DFT results

wurtzite AlN co-doped with Be (4.17% of cation sites) and Ti (4.17% of cation sites), fully relaxed, single Al44Be2Ti2N48 SQS | r2SCAN+rVV10 | open-circuit longitudinal sound velocity along the c axis 10.86 km s⁻¹